First-principles data

HSE06+D3 gives SSb$_{3}$ScSe$_{4}$Te in Pm a shortest Sc nearest-neighbour distance of 2.706 angstrom and a maximum distance from Sc to its first-shell neighbors of 2.804 angstrom.